Calculations on Zn substituting for Ag in Zr2AuAg (I4/mmm) (1 in 8) with DFT-r2SCAN yield a cell parameter a of 4.281 Å, a c-axis lattice parameter of 8.460 Å, an average bond length at the dopant site (12 nearest neighbors) of 2.991 Å and a volumetric strain based on volume per atom of -0.368 %.

Calculations on a neutral Al-on-Zn antisite (12-fold site) in Au2Zn2Al (P2/c) (30-atom cell) with DFT-r2SCAN yield an average outward displacement of the defect's nearest neighbors of 0.000 Å and a displacement d_max of the most displaced host atom of 0.066 Å.

With DFT-r2SCAN, we obtain for CaPt₇Bi₂P₂ (I4/mmm) a cell parameter a of 3.986 Å and a c-axis lattice parameter of 29.38 Å.

Calculations on CdZn₅S₂Se₄ (P1) with TASK yield a theoretical largest E_g near the Fermi energy of 2.879 eV and a theoretical E_LUMO − E_HOMO of 2.879 eV.

Calculations on ordered Ge₀.₅Si₀.₅C (100) (Ama2) (film thickness 13.2 Å) with r²SCAN+SOC yield an electronic density of states near the Fermi level (within about 0.2 eV) of 0.223 states/eV per atom.

With r²SCAN+D3(BJ), we obtain for a neutral Ti-on-Pt antisite (site 1 of 2) in HfTiPt2Se8 (C2) (36-atom cell) an average outward displacement of the defect's nearest neighbors of 0.032 Å and a displacement d_max of the most displaced host atom of 0.274 Å.

Calculations on a neutral Br vacancy defect in SbTeBr (C2/m) (36-atom supercell, referenced to the pure elements) with r²SCAN+D3(BJ) yield a formation energy E_f of 2.21 eV.

Calculations on Al-site Co in AgCd₂AlTe₄ (I4̄2m) (substituted fraction x = 1/4) with DFT-PBEsol yield a total magnetic moment per cell of 2 Bohr magnetons and a largest single-site spin moment (m_max) of 1.634 Bohr magnetons.

With DFT-r2SCAN, we obtain for MgCr6P4 (P-6m2) an electronic density of states near the Fermi level (within about 0.4 eV) of 0.675 states/eV per atom, a spin polarization near the Fermi level of 16.30 % and a largest single-site spin moment (m_max) of 1.463 Bohr magnetons.

Calculations on Cd-site Zn (site 2 of 2) in Cd₅HgSe₆ (P31m) (substituted fraction x = 1/15) with MACE-MPA-0 (machine-learned potential) yield an energy of substitution of -0.09 eV.

Calculations on simple hexagonal graphite (C) with r²SCAN+rVV10 yield a cell parameter a of 2.457 Å, a c-axis lattice parameter of 3.544 Å, a D_calc of 2.153 g/cm3, an avg. NN distance r_NN of 1.419 Å and an average layer-to-layer distance of 3.544 Å. Experiment gives C (phase not stated) a density of 3.52 g/cm³ (single crystal, 298 K, listed as crystal).

Calculations on a slab model of the (010) surface of Hf₃Pt₂PdZnIn₂ (approximately 13 Å in thickness, {10-10}-oriented in the parent hexagonal frame, thallium in place of the outermost indium) with vdW-DF-cx yield an electronic density of states near the Fermi level (within about 0.2 eV) of 0.667 states/eV per atom.

With PET-OMAD-S (machine-learned potential), we obtain for TiRu₅Al₄ (P4/mmm) a Voigt–Reuss–Hill shear modulus of 100.1 GPa, a Hill Young's modulus E_H of 258.1 GPa, an elastic stiffness constant C11 of 321.3 GPa, an elastic stiffness constant C12 of 148.2 GPa, an elastic stiffness constant C13 of 146.0 GPa and an elastic stiffness constant C33 of 318.5 GPa.

Calculations on ordered In₀.₈Al₀.₂Sb (I4̄) with DFT-HSE06 (remark: doubtful: the k-mesh, or the interpolation on it, may be too coarse) yield a theoretical largest E_g near the Fermi energy of 0.712 eV.

With PBEsol+SOC, we obtain for a neutral Rb vacancy defect (11-fold site) in Rb₂CoI₄ (P2₁/m) (28 atoms/cell) (remark: doubtful: the moment doesn't fit the electron count, so bands are partly filled on this k-mesh) a total magnetic moment per cell of 12.78 Bohr magnetons, a largest single-site spin moment (m_max) of 2.324 Bohr magnetons and a max. abs. orbital moment on a single atom of 0.196 Bohr magnetons.

Calculations on CrMo₂CN₂ (P6̄m2) with r²SCAN+rVV10 yield a mean atomic volume of 9.5 A^3/atom.